* C in Fd-3m, N on C's site, in its lowest form at each charge: DD-r2SCAN diagonal component of the isotropic elastic dipole tensor, P11 = P22 = P33 (charge state +1, EF at VBM, positive for lattice expansion) -0.9 eV
* otherwise clean Si(001)-2×1, strained by +3.0% in its plane, reaction BH2* → BH* + H* (decomposition of an adsorbed fragment; the group's H moves to a surface Si atom that is three or more bonds from its site, and its B atom bonds to a surface Si atom that is two bonds from its site) at the two atoms of one dimer (Si-BH2 and Si-H), 2.51 nm² cell: r2SCAN+rVV10 (remark: a bare dimer is flat rather than buckled in some state; its electronic state is in doubt; on this stretched face a flat dimer may be lower; the surface rearranged as it relaxed) zero-point vibrational contribution to the energy of reaction 0.01 eV
* amorphous SiO2 with 4.1 OH/nm², hexanethiol adsorbed, in-plane cell area 1.45 nm²: HSE06-D3(BJ)//r2SCAN+rVV10 (remark: not checked against measurements; one patch of a glass that a learned potential made; the slab has a lower form) molecular adsorption energy (negative if bound) -1.16 eV
* the gas-phase dissociative electron attachment e⁻ + CuH(acac) → CuH + acac⁻, acac: acetylacetonato: PBE0-D3(BJ)//ωB97X-D3(BJ) (remark: not checked against measurements) thermodynamic threshold (T = 0 K) -0.06 eV
* titanium disilicide in Fddd, free-standing (111) slab, 0.5 nm thick,, a < b < c, 8 atomic layers thick, both surfaces Si-terminated, cut 0.28 Å above the next Si plane: RPBE on rescaled r2SCAN geometries (remark: not checked against measurements; partly reconstructed from the ideal cut) E − E_bulk per atom (0 K, μ of excess atoms set to that of diamond-cubic Si) 0.547 eV/atom, excess energy per unit nominal surface area at 0 K with diamond-structure silicon as the reference for surplus atoms 1.52 J m-2
* atomic H adsorbed on β-Si3N4(0001) with 6.0 F and 6.0 NH per nm², 0.67 adsorbates per nm²: r2SCAN+rVV10 substrate deformation energy E_def,sub 0.00 eV, interaction energy of adsorbate and substrate frozen in their adsorbed geometries -0.10 eV, change in nonlocal dispersion energy on adsorption -0.05 eV, ΔZPE_ads 0.04 eV, maximum adsorbate vibrational wavenumber (harmonic approximation) 241 cm⁻¹
* Si substituting for Co at the Σ3 (112)[1-10] symmetric tilt boundary in fluorite CoSi2, 1.04 nm² per antisite atom: r2SCAN meta-GGA (remark: not checked against measurements; the fracture surfaces are metastable) E_seg(free surface) − E_seg(interface) per antisite atom in the Rice-Wang model, with E_seg negative if bound and the most stable site on either fracture surface -1.59 eV, change in the work of separation per unit area, antisite atom at its most stable site on either fracture surface -0.25 J m-2, free-surface segregation energy in CoSi2, antisite at its most stable site on either fracture surface, referenced to a bulk substitutional site (negative if bound) -2.05 eV
* monoclinic hafnium oxide in P2_1/c, manganese replacing hafnium (MnHf), charge +1, spin 2, about C1 symmetry, nucleus: O with 1 Mn at 2.07 Å and 3 Hf at 2.20 to 2.54 Å, 2.07 Å from the atom with the most spin: PBEsol on HSE06 geometries (remark: the ground state is unsure) ¹⁷O Fermi contact term -2.28 MHz, anisotropic ¹⁷O hyperfine coupling constant b (A∥ = a + 2b) -4.22 MHz, ¹⁷O CQ -2.45 MHz, Voronoi spin population of the atom 0.114 electrons
* amorphous Al2O3 with 7.2 OH per nm², F atom (in a molecule with no bond to the surface; bonded to S; F-S 1.55 Å; one of 2 alike) of intact adsorbed SF4, coverage 0.90 per nm²: r2SCAN on r2SCAN+rVV10 geometries (remark: one small patch, and a learned potential made the glass; the surface is metastable, as it has a lower form; partly dissociated, with a bond stretched by over 18%; at best metastable, as a reacted form is lower; less sure, as electrons probably drifted into a level that the hole pulls down) Bader charge of F with the core hole (hole charge included) 0.04 e, Bader electron gain ΔN of the adsorbate in response to core ionization (overestimates the transferred charge) 0.30
* amorphous In-Ga-Zn-O (In:Ga:Zn = 2:1:2), O atom (bonded to 2 In, 1 Ga and 1 Zn; 3.13 Å from the defect) at an O vacancy holding one H (charge -1; as H on metal; the missing O was bonded to 3 In and 1 Ga; nearest metals Ga at 1.6 Å, In at 2.2 Å, In at 2.4 Å, In at 2.5 Å and Ga at 3.4 Å): LAK on r2SCAN geometries (remark: such values missed their lab check; a learned potential made the glass; the structure isn't a minimum in HSE06; it may ionize in a larger cell; metals trap two of the electrons, and in HSE06 such forms are almost never as stable as charge +1) ¹⁷O quadrupolar coupling constant C_Q -2.68 MHz
* the gas-phase dissociation ZnMe(CF3)⁻ → ZnMe + CF3⁻: ωB97M-V//ωB97X-D3(BJ) (remark: not checked against measurements) D(0 K) 1.60 eV
* zinc-blende aluminum phosphide, hydrogen replacing phosphorus (HP), charge state 0, off-center H resembling a vacancy-interstitial pair, defect density 1e20 cm⁻³: PBEsol (partly with r2SCAN force constants) + T-matrix and Boltzmann transport (remark: the same calculation in r2SCAN missed its lab check) drop in κ_lat at T = 300 K 62 %, increase in thermal resistivity at 300 K 20 m K/kW